[GAM] YN2 (C2/c, monoclinic): ΔHf = -0.43 eV atom⁻¹
[DFT (r2SCAN)] Sr2ScSbO6 (Fm-3m, cubic): effective mass of electrons = 0.57 m₀
[r2SCAN+D3(BJ)+SOC] ZrSn2 (I4/mcm, tetragonal), on the lattice of NbSn2: electronic density of states near the Fermi level (within about 0.2 eV) = 0.715 states/eV per atom
[optB86b-vdW] CaZn2Se3 (P3m1, trigonal): effective mass of electrons = 0.12 m₀
[RPA@r2SCAN] ordered W0.5Mo0.5Si2 (P4/mmm, tetragonal): ΔHf = -0.36 eV atom⁻¹
[DFT (r2SCAN)] wurtzite ZnSe (P63mc), -1.5% biaxial strain in the (10-10) plane: energy relative to the unstrained structure = 3.848 meV per atom, average in-plane normal stress (+ tensile, − compressive) = -1.825 GPa
[hybrid DFT (HSE06)] Na2HgSiS4 (I-42m, tetragonal): mean atomic volume = 24.4 Å³ per atom
[WC] La2PdGa (P4/mmm): electronic density of states near the Fermi level (within about 0.2 eV) = 0.672 states/eV per atom, mean magnitude of the group velocity on the Fermi surface = 3.682 10⁵ m/s